Computed values

We ran r²SCAN on YScSe3 (space group Pnma) and found that its volumetric mass density is 5.07 g/cc, its energy above the convex hull of competing phases is 22 meV per atom and its cohesion energy is 5.21 eV per atom.

When CaCuGe2O6 (space group C2/c) is calculated with r2SCAN+U, the volumetric mass density is 4.79 g/cc and the energy above the convex hull of competing phases is 34 meV per atom.

We ran r²SCAN on Cd3Mn2Te5 (space group I-4m2) and found that its volumetric mass density is 5.35 g/cc, its energy above the convex hull of competing phases is 9 meV per atom and its cohesion energy is 2.68 eV per atom.

When Ba5OS4 (space group I4) is calculated with rev-vdW-DF2, the volumetric mass density is 4.55 g/cc and the energy above the convex hull of competing phases is 56 meV per atom.